Calculated properties

Formula  Symmetry  Theory  Remark  Energy of formation [eV per atom]
VWC₂  No. 156  DFT-PBE  -  0.23
ZrHfN₂  No. 123  PET-OMat-S (machine-learned potential)  -  -1.81
MnFePt2  Pmmm  DFT-PBEsol  not the ground state; doubtful: it includes the strain energy of another functional's geometry  -0.16
Al₂YTiO₆  No. 123  MACE-MPA-0 (machine-learned potential)  -  -2.86